Computed values

CuAu-ordered GaSb0.5As0.5 [#115], neutral Sb self-interstitial (Sb_i), 32-site supercell, all Δμ = 0 relative to the elemental phases | PET-OMat-S (machine-learned potential) | E_f: 2.72 eV